Calculated properties

We ran GGA-PBE on Ag<sub>8</sub>YK in No. 12 and found that its average volume per atom is 22.8 A^3/atom. When SnPbO<sub>2</sub> in No. 36 (under 1.5 GPa) is calculated with PBE+rVV10L (remark: doubtful), the hole effective mass (harmonic mean over directions) is 1.732 m_0. We ran GGA-PBE on Zn<sub>2</sub>HgCdS<sub>4</sub> in No. 8 and found that its electron effective mass is 0.11 m_0. We ran optB88-vdW on TiZrHf<sub>2</sub>Se<sub>8</sub> in No. 164 ((0001)-plane biaxial strain: +1.2%) and found that its average volume per atom is 25.5 A^3/atom.